Simulation summary

SnAs, Al substituting for As in a sheet, 1 in 18 | PET-OMAD-S (machine-learned potential) | substitutional energy 1.49 eV
Y2HfO5 (space group C2/c), In-for-Hf substitution (In_Hf), 1 in every 4 substituted | HSE06 | substitutional energy 9.00 eV
HfCuAl5 (space group P4/mmm), Mn-for-Cu substitution (Mn_Cu), 1 in every 4 substituted | r2SCAN+rVV10 | substitutional energy -0.87 eV
Mg2IrCuO6 (space group R3), Ni-for-Cu substitution (Ni_Cu), 1 in every 4 substituted | PBEsol | substitutional energy -0.72 eV
Ti6Pt7Al16 (space group Fm-3m), Zr substituting for Ti, 1 in 6 | r2SCAN | substitutional energy -0.54 eV
MgHgSi2P4 (space group I-4), In-for-Mg substitution (In_Mg), 1 in every 8 substituted | vdW-DF2 (remark: doubtful: it includes the strain energy of another functional's geometry) | substitutional energy 2.41 eV
NbW3S6Te2 (space group P3m1), Cl-for-S substitution (Cl_S) (site 2 of 6), 1 in every 18 substituted | rVV10 | substitutional energy 0.50 eV
Rb2Pt3S4 (space group Fmmm), O-for-S substitution (O_S), 1 in every 16 substituted | SCAN+rVV10 (remark: doubtful: it includes the strain energy of another functional's geometry) | substitutional energy 0.24 eV
HfZr3Bi4 (space group Pmmn), Na substituting for Hf, 1 in 4 | PBEsol | substitutional energy 0.88 eV
CaNb2Ru3 (space group P4/mmm), Au substituting for Ru (14-fold site), 1 in 12 | HSE06 | substitutional energy 1.61 eV
Sr2Rh4NiSb3 (space group C222), Pt-for-Rh substitution (Pt_Rh) (site 2 of 3), 1 in every 12 substituted | PBEsol | substitutional energy 0.15 eV
Hf4ZrS5Se5 (space group Cm), Bi-for-Se substitution (Bi_Se) (site 5 of 5), 1 in every 10 substituted | HSE06+D3(BJ) | substitutional energy 3.02 eV
Mn2VPO7 (space group Cm), Al-for-Mn substitution (Al_Mn), 1 in every 8 substituted | PBEsol (remark: doubtful: the cell isn't fully relaxed) | substitutional energy -2.81 eV
CrB4 (space group Immm), N substituting for B, 1 in 24 | LDA (remark: doubtful: it includes the strain energy of another functional's geometry) | substitutional energy 1.71 eV
SnSi7 (space group I-42m), Ga substituting for Sn, 1 in 4 | SevenNet-l3i5 (machine-learned potential) | substitutional energy -0.52 eV
vacancy-ordered double perovskite Rb2TiBr6, Sb-for-Ti substitution (Sb_Ti), 1 in every 4 substituted | LDA (remark: doubtful: it includes the strain energy of another functional's geometry) | substitutional energy 3.72 eV